Simulation summary

Crystal  Symmetry  System  Functional  Calculated direct gap Eg,dir [eV]
AlBP2  R3m  -  rSCAN  1.806
CaZn2PI3  Pm  -  GLLB-SC  4.006
Be2Sn2PAs3  C2, #5  (001) biaxial strain, ε = +1.5%  DSH  1.575
aluminum orthovanadate  F-43m, #216  -  LC-ωPBE  10.88
caesium hexafluorotitanate  P-3m1, #164  lattice parameters set to Cs2HfF6 values  HSE06  7.284
Zn3CdBi2P2N8  P1  -  PBEsol+D3(BJ)  1.665
In3AlO6  P-6m2, #187  -  HSE06  3.242
Ga2AlP3  I-4m2, #119  (001) biaxial strain, ε = -0.75%  r2SCAN  2.126